β-Si3N4(0001) with 6.0 NH2 and 6.0 NH per nm², reaction B-N-H* + BCl3 → B-N-BCl2* + HCl (next cycle's ligand exchange; following N-H* + BCl3 → N-BCl2* + HCl and then N-BCl2* + NH3 → N-BCl(NH2)* + HCl and then N-BCl(NH2)* + NH3 → N-B(NH2)2* + HCl; the grafted B is bonded to one NH of the surface), 1.50 nm² cell by RPBE//r²SCAN+rVV10 (remark: not checked against measurements) → reactant adsorption energy (negative if bound) -0.70 eV, ΔE from infinitely separated reactants to infinitely separated products -0.37 eV, reaction energy ΔE from non-interacting reactants to adsorbed products, desorption not included -0.62 eV, E$_{des}$ of the gas-phase product 0.25 eV
(101) face of α-cristobalite (SiO$_{2}$) bearing 4.9 single silanols (≡Si–OH) per square nanometre, reaction O-InMe2* + MeNH2 → O-InMe(NHMe)* + CH4 (co-reactant's ligand exchange; following O-H* + InMe3 → O-InMe2* + CH4; the grafted In is bonded to one O and one OH of the surface), 1.63 nm² cell by r²SCAN+rVV10 (remark: not checked against measurements; includes a rearrangement of the surface) → reactant adsorption energy (negative if bound) -1.05 eV
Si(110), with one H on each top Si atom, etch step (*Si)SiF3 + HCl(g) → *SiH + SiClF3(g) (HCl breaking the last Si-Si back bond; once the site has reacted with 2 HF), 1.25 nm² cell by r²SCAN+rVV10 (remark: not checked against measurements) → reactant adsorption energy (negative if bound) -0.17 eV
H-covered Ge(110) with one adatom bound to each topmost Ge, etch step (*Ge)(*GeH)2GeF + HF(g) → (*GeH)2GeF2 + *GeH (HF breaking the Ge-Ge back bond), 1.36 nm² cell by RPBE//r²SCAN+rVV10 (remark: not checked against measurements) → reactant adsorption energy (negative if bound) -0.18 eV, energy change on forming the product from the separated reactants 0.15 eV